formula, method, remark, result
Ga₀.₅₆₂₅Al₀.₄₃₇₅As/MgS heterojunction on a (110) GaAs substrate, HSE06 with spin–orbit coupling, -, VBM of Ga0.5625Al0.4375As relative to MgS 2.566 eV; theoretical band gap E_g of Ga0.5625Al0.4375As 1.921 eV; theoretical band gap E_g of MgS 4.532 eV
YInO₃/Bi₀.₅Y₀.₅ScO₃ heterojunction on a (001) PbSnO₃ substrate, a dielectric-dependent hybrid with spin–orbit coupling, -, VBM of YInO3 relative to Bi0.5Y0.5ScO3 -0.571 eV; theoretical band gap E_g of YInO₃ 4.701 eV; theoretical band gap E_g of Bi0.5Y0.5ScO3 4.106 eV
Cd₀.₁₈₇₅Mg₀.₈₁₂₅S₀.₆₈₇₅Se₀.₃₁₂₅/GaAs heterojunction on a (110) GaAs substrate, HSE06 with spin–orbit coupling, -, VBM of Cd₀.₁₈₇₅Mg₀.₈₁₂₅S₀.₆₈₇₅Se₀.₃₁₂₅ relative to GaAs -1.941 eV; theoretical band gap E_g of Cd₀.₁₈₇₅Mg₀.₈₁₂₅S₀.₆₈₇₅Se₀.₃₁₂₅ 3.441 eV; theoretical band gap E_g of GaAs 1.304 eV
ZnO/Mg₀.₀₆₂₅Cd₀.₁₂₅Zn₀.₈₁₂₅O heterojunction on a (101̄0) GaN substrate, HSE06 with spin–orbit coupling, this method failed a lab check: barrier for holes, VBM of ZnO relative to Mg₀.₀₆₂₅Cd₀.₁₂₅Zn₀.₈₁₂₅O -0.034 eV
β-Al1.5Ga0.5O3/β-AlIn0.25Ga0.75O3 on β-AlIn0.25Ga0.75O3(010), a dielectric-dependent hybrid with spin–orbit coupling, this method failed a lab check: barrier for holes, VBM of β-Al₁.₅Ga₀.₅O₃ relative to β-AlIn₀.₂₅Ga₀.₇₅O₃ -0.065 eV
InSb/Hg0.25Mg0.75Te on InSb(110), HSE06 with spin–orbit coupling, -, VBM of InSb relative to Hg₀.₂₅Mg₀.₇₅Te 1.111 eV; theoretical band gap E_g of InSb 0.077 eV; theoretical band gap E_g of Hg₀.₂₅Mg₀.₇₅Te 1.777 eV
β-In₀.₅Al₁.₅O₃/β-Ga₂O₃ heterojunction on a (010) β-Al₀.₅In₀.₂₅Ga₁.₂₅O₃ substrate, a dielectric-dependent hybrid with spin–orbit coupling, this method failed a lab check: barrier for holes, VBM of β-In0.5Al1.5O3 relative to β-Ga2O3 -0.233 eV
In0.3125Al0.6875P/ZnSe on GaAs(110), HSE06 with spin–orbit coupling, -, VBM of In₀.₃₁₂₅Al₀.₆₈₇₅P relative to ZnSe 0.203 eV; theoretical band gap E_g of In₀.₃₁₂₅Al₀.₆₈₇₅P 2.172 eV; theoretical band gap E_g of ZnSe 2.318 eV
CaTiO3/PbGe0.5Ti0.5O3 heterojunction on a (001) PbGe0.5Ti0.5O3 substrate, a dielectric-dependent hybrid with spin–orbit coupling, -, VBM of CaTiO3 relative to PbGe0.5Ti0.5O3 -0.907 eV; theoretical band gap E_g of CaTiO₃ 3.861 eV; theoretical band gap E_g of PbGe0.5Ti0.5O3 3.337 eV
In₀.₁₂₅Al₀.₆₂₅Ga₀.₂₅N/GaN heterojunction on a (0001) GaN substrate, HSE06 with spin–orbit coupling, this method failed a lab check: barrier for holes, VBM of In₀.₁₂₅Al₀.₆₂₅Ga₀.₂₅N relative to GaN -0.261 eV
PbHfO3/LaInO3 on YSc0.25Lu0.75O3(001), a dielectric-dependent hybrid with spin–orbit coupling, -, VBM of PbHfO₃ relative to LaInO₃ 0.599 eV; theoretical band gap E_g of PbHfO₃ 3.427 eV; theoretical band gap E_g of LaInO₃ 4.899 eV
β-Al₀.₂₅In₀.₂₅Ga₁.₅O₃/β-Ga₁.₂₅Al₀.₇₅O₃ heterojunction on a (2̄01) β-Ga₂O₃ substrate, a dielectric-dependent hybrid with spin–orbit coupling, this method failed a lab check: barrier for holes, VBM of β-Al0.25In0.25Ga1.5O3 relative to β-Ga1.25Al0.75O3 0.223 eV
Ga₀.₄₃₇₅Al₀.₅₆₂₅N/Ga₀.₇₅In₀.₂₅N heterojunction on a (101̄0) GaN substrate, HSE06 with spin–orbit coupling, this method failed a lab check: barrier for holes, VBM of Ga0.4375Al0.5625N relative to Ga0.75In0.25N -0.547 eV
SrZrO3/BiY0.5Al0.5O3 heterojunction on a (001) BiY0.5Al0.5O3 substrate, a dielectric-dependent hybrid with spin–orbit coupling, -, VBM of SrZrO3 relative to BiY0.5Al0.5O3 -0.991 eV; theoretical band gap E_g of SrZrO₃ 5.908 eV; theoretical band gap E_g of BiY0.5Al0.5O3 3.608 eV
β-Ga₁.₂₅Al₀.₇₅O₃/β-Al₁.₂₅In₀.₅Ga₀.₂₅O₃ heterojunction on a (001) β-Ga₂O₃ substrate, a dielectric-dependent hybrid with spin–orbit coupling, this method failed a lab check: barrier for holes, VBM of β-Ga1.25Al0.75O3 relative to β-Al1.25In0.5Ga0.25O3 0.034 eV
MgSe/Ga₀.₃₁₂₅In₀.₆₈₇₅P heterojunction on a (110) InP substrate, HSE06 with spin–orbit coupling, -, VBM of MgSe relative to Ga0.3125In0.6875P -1.482 eV; theoretical band gap E_g of MgSe 3.533 eV; theoretical band gap E_g of Ga0.3125In0.6875P 1.230 eV
AgNb0.75Ta0.25O3/Na0.5K0.5NbO3 heterojunction on a (001) Na0.5K0.5NbO3 substrate, a dielectric-dependent hybrid with spin–orbit coupling, -, VBM of AgNb0.75Ta0.25O3 relative to Na0.5K0.5NbO3 0.649 eV; theoretical band gap E_g of AgNb0.75Ta0.25O3 2.444 eV; theoretical band gap E_g of Na0.5K0.5NbO3 3.067 eV
In0.5625Ga0.4375P0.9375Sb0.0625/ZnS0.375Se0.625 on GaAs(110), HSE06 with spin–orbit coupling, -, VBM of In₀.₅₆₂₅Ga₀.₄₃₇₅P₀.₉₃₇₅Sb₀.₀₆₂₅ relative to ZnS₀.₃₇₅Se₀.₆₂₅ 0.858 eV; theoretical band gap E_g of In₀.₅₆₂₅Ga₀.₄₃₇₅P₀.₉₃₇₅Sb₀.₀₆₂₅ 1.603 eV; theoretical band gap E_g of ZnS₀.₃₇₅Se₀.₆₂₅ 2.407 eV
Pb₀.₅Sr₀.₅TiO₃/SrGeO₃ heterojunction on a (001) SrGeO₃ substrate, a dielectric-dependent hybrid with spin–orbit coupling, -, VBM of Pb0.5Sr0.5TiO3 relative to SrGeO3 1.472 eV; theoretical band gap E_g of Pb0.5Sr0.5TiO3 2.214 eV; theoretical band gap E_g of SrGeO₃ 2.571 eV
GaAs/Sn₀.₀₃₁₂₅Ge₀.₉₆₈₇₅ heterojunction on a (110) GaAs substrate, HSE06 with spin–orbit coupling, -, VBM of GaAs relative to Sn0.03125Ge0.96875 -0.650 eV; theoretical band gap E_g of GaAs 1.304 eV; theoretical band gap E_g of Sn0.03125Ge0.96875 0.579 eV
InP/Zn₀.₆₂₅Hg₀.₃₇₅Se heterojunction on a (110) InP substrate, HSE06 with spin–orbit coupling, -, VBM of InP relative to Zn0.625Hg0.375Se 0.070 eV; theoretical band gap E_g of InP 1.384 eV; theoretical band gap E_g of Zn0.625Hg0.375Se 1.080 eV
BiSc₀.₅Al₀.₅O₃/LaGaO₃ heterojunction on a (001) SrTiO₃ substrate, a dielectric-dependent hybrid with spin–orbit coupling, -, VBM of BiSc0.5Al0.5O3 relative to LaGaO3 1.199 eV; theoretical band gap E_g of BiSc0.5Al0.5O3 3.156 eV; theoretical band gap E_g of LaGaO₃ 5.777 eV
In₀.₂₅Al₀.₆₈₇₅Ga₀.₀₆₂₅N/Ga₀.₇₅Al₀.₂₅N heterojunction on a (101̄0) GaN substrate, HSE06 with spin–orbit coupling, this method failed a lab check: barrier for holes, VBM of In0.25Al0.6875Ga0.0625N relative to Ga0.75Al0.25N -0.141 eV
AgTaO₃/LaGaO₃ heterojunction on a (001) LaGaO₃ substrate, a dielectric-dependent hybrid with spin–orbit coupling, -, VBM of AgTaO₃ relative to LaGaO₃ 0.702 eV; theoretical band gap E_g of AgTaO₃ 3.266 eV; theoretical band gap E_g of LaGaO₃ 5.822 eV
Al₀.₇₅Ga₀.₂₅As₀.₃₇₅P₀.₄₃₇₅Sb₀.₁₈₇₅/Ge heterojunction on a (110) Ge substrate, HSE06 with spin–orbit coupling, -, VBM of Al₀.₇₅Ga₀.₂₅As₀.₃₇₅P₀.₄₃₇₅Sb₀.₁₈₇₅ relative to Ge -0.903 eV; theoretical band gap E_g of Al₀.₇₅Ga₀.₂₅As₀.₃₇₅P₀.₄₃₇₅Sb₀.₁₈₇₅ 1.616 eV; theoretical band gap E_g of Ge 0.716 eV
Ge/In₀.₀₆₂₅Al₀.₉₃₇₅As₀.₆₈₇₅P₀.₃₁₂₅ heterojunction on a (110) GaAs substrate, HSE06 with spin–orbit coupling, -, VBM of Ge relative to In₀.₀₆₂₅Al₀.₉₃₇₅As₀.₆₈₇₅P₀.₃₁₂₅ 1.303 eV; theoretical band gap E_g of Ge 0.711 eV; theoretical band gap E_g of In₀.₀₆₂₅Al₀.₉₃₇₅As₀.₆₈₇₅P₀.₃₁₂₅ 2.000 eV
PbGeO3/CaGeO3 on CaGeO3(001), a dielectric-dependent hybrid with spin–orbit coupling, -, VBM of PbGeO₃ relative to CaGeO₃ 1.671 eV; theoretical band gap E_g of PbGeO₃ 0.974 eV; theoretical band gap E_g of CaGeO₃ 4.580 eV
PbSn0.5Ti0.5O3/Ba0.5Pb0.5TiO3 on Ba0.5Pb0.5TiO3(001), a dielectric-dependent hybrid with spin–orbit coupling, -, VBM of PbSn₀.₅Ti₀.₅O₃ relative to Ba₀.₅Pb₀.₅TiO₃ -0.106 eV; theoretical band gap E_g of PbSn₀.₅Ti₀.₅O₃ 3.208 eV; theoretical band gap E_g of Ba₀.₅Pb₀.₅TiO₃ 2.553 eV
BiInO₃/PbHfO₃ heterojunction on a (001) PbHfO₃ substrate, a dielectric-dependent hybrid with spin–orbit coupling, -, VBM of BiInO₃ relative to PbHfO₃ 0.011 eV; theoretical band gap E_g of BiInO₃ 3.409 eV; theoretical band gap E_g of PbHfO₃ 3.484 eV
β-Al1.5In0.25Ga0.25O3/β-Al1.25Ga0.75O3 on β-Al1.25Ga0.75O3(−201), a dielectric-dependent hybrid with spin–orbit coupling, this method failed a lab check: barrier for holes, VBM of β-Al₁.₅In₀.₂₅Ga₀.₂₅O₃ relative to β-Al₁.₂₅Ga₀.₇₅O₃ 0.199 eV
Ge/Hg₀.₄₃₇₅Zn₀.₄₃₇₅Cd₀.₁₂₅S heterojunction on a (110) Ge substrate, HSE06 with spin–orbit coupling, -, VBM of Ge relative to Hg₀.₄₃₇₅Zn₀.₄₃₇₅Cd₀.₁₂₅S 1.425 eV; theoretical band gap E_g of Ge 0.716 eV; theoretical band gap E_g of Hg₀.₄₃₇₅Zn₀.₄₃₇₅Cd₀.₁₂₅S 1.630 eV
AlP₀.₁₂₅As₀.₈₇₅/Ge heterojunction on a (110) GaAs substrate, HSE06 with spin–orbit coupling, -, VBM of AlP0.125As0.875 relative to Ge -1.310 eV; theoretical band gap E_g of AlP0.125As0.875 1.987 eV; theoretical band gap E_g of Ge 0.711 eV